A Zn atom (bonded to 4 O at 1.94 to 2.02 Å) in low-density amorphous structure of InGaZnO₄ at 5.24 grams per cubic centimetre (pristine, quenched model 2) was studied in LAK on r²SCAN geometries (remark: such values missed their lab check; a learned potential made the glass), where its nuclear quadrupole coupling constant C_Q of ⁶⁷Zn equals 54.9 MHz.
A Zn atom (bonded to 4 O; 3.33 Å from the defect) at interstitial H (charge +1; as a hydroxyl; nearest metals Ga at 2.5 Å, Zn at 2.5 Å, Zn at 2.5 Å, Zn at 2.6 Å and Zn at 2.9 Å) in amorphous In-Ga-Zn-O (In:Ga:Zn = 1:1:4) was studied in r2SCAN (remark: such values missed their lab check; a learned potential made the glass), where its nuclear quadrupole coupling constant C_Q of ⁶⁷Zn equals 31.3 MHz and its electric field gradient asymmetry parameter equals 0.71.
A Zn atom (bonded to 4 O; 3.72 Å from the defect) at interstitial H (charge +1; as a hydroxyl; nearest metals Zn at 2.6 Å, In at 2.6 Å, In at 2.8 Å, Zn at 2.8 Å and Ga at 3.0 Å) in amorphous In-Ga-Zn-O (In:Ga:Zn = 1:1:2) was studied in LAK on r²SCAN geometries (remark: such values missed their lab check; a learned potential made the glass), where its nuclear quadrupole coupling constant C_Q of ⁶⁷Zn equals 29.1 MHz.
Within HSE06 on r²SCAN geometries, a Zn atom (bonded to 4 O; 3.66 Å from the defect) at an O vacancy (charge +2; the missing O was bonded to 1 Ga and 3 Zn; nearest metals Ga at 2.1 Å, Zn at 2.2 Å, Zn at 2.4 Å, Zn at 3.1 Å and Zn at 3.1 Å) in amorphous ternary oxide containing gallium and zinc in a mole ratio of 1 to 2 (remark: such values missed their lab check; a learned potential made the glass) is found to have a nuclear quadrupole coupling constant C_Q of ⁶⁷Zn of 40.4 MHz.
Within r2SCAN, a Zn atom (bonded to 4 O; 3.05 Å from the defect) at interstitial H (charge -1; as H on metal; nearest metals Zn at 1.7 Å, Zn at 1.8 Å, Zn at 2.7 Å, Zn at 3.1 Å and Zn at 3.2 Å) in amorphous In-Ga-Zn oxide (In:Ga:Zn = 5:1:6) (remark: such values missed their lab check; a learned potential made the glass; usually not the lowest form at this charge) is found to have a nuclear quadrupole coupling constant C_Q of ⁶⁷Zn of -21.4 MHz and an electric field gradient asymmetry parameter of 0.83.
Within LAK on r²SCAN geometries, a Zn atom (bonded to 4 O and 1 H; to 5 O without the defect; 2.07 Å from the defect) at an O vacancy holding one H (charge +1; as H on metal; the missing O was bonded to 1 Ga and 3 Zn; nearest metals Ga at 1.7 Å, Zn at 2.1 Å, Zn at 2.4 Å, Zn at 2.8 Å and Zn at 3.3 Å) in amorphous In-Ga-Zn-O (In:Ga:Zn = 1:3:6) (remark: such values missed their lab check; a learned potential made the glass) is found to have a nuclear quadrupole coupling constant C_Q of ⁶⁷Zn of 29.1 MHz.
Within r²SCAN with semicore states, a Zn atom (bonded to 4 O at 1.95 to 2.08 Å) in amorphous In-Ga-Zn-O (In:Ga:Zn = 4:2:3) (pristine, quenched model 2) (remark: such values missed their lab check; a learned potential made the glass) is found to have a nuclear quadrupole coupling constant C_Q of ⁶⁷Zn of -17.3 MHz.
A Zn atom (bonded to 3 O; to 4 O without the defect; 2.41 Å from the defect) at an O vacancy holding two H (charge +2; as one H on metal and a hydroxyl; the missing O was bonded to 2 Ga and 1 Zn; nearest metals Ga at 1.4 Å, Zn at 1.9 Å, Ga at 2.3 Å, Zn at 3.6 Å and Zn at 3.6 Å) in amorphous ternary oxide containing gallium and zinc in a mole ratio of 1 to 5 was studied in HSE06 on r²SCAN geometries (remark: such values missed their lab check; a learned potential made the glass; includes a lasting rearrangement of the glass), where its nuclear quadrupole coupling constant C_Q of ⁶⁷Zn equals 52.2 MHz.
A Zn atom (bonded to 4 O at 1.89 to 2.04 Å) (the lower in coupling of 2 such) in amorphous In-Ga-Zn-O (In:Ga:Zn = 2:1:1) (pristine, quenched model 7) was studied in r²SCAN with semicore states (remark: such values missed their lab check; a learned potential made the glass), where its nuclear quadrupole coupling constant C_Q of ⁶⁷Zn equals -24.8 MHz.
Within LAK on r²SCAN geometries, a Zn atom (bonded to 4 O; 2.92 Å from the defect) at an O vacancy holding one H (charge +1; as H on metal; the missing O was bonded to 1 In, 1 Ga and 2 Zn; nearest metals Zn at 2.0 Å, Zn at 2.0 Å, Ga at 2.2 Å, In at 2.9 Å and Zn at 3.1 Å) in amorphous In-Ga-Zn-O (In:Ga:Zn = 2:1:2) (remark: such values missed their lab check; a learned potential made the glass; includes a lasting rearrangement of the glass) is found to have a nuclear quadrupole coupling constant C_Q of ⁶⁷Zn of 11.2 MHz.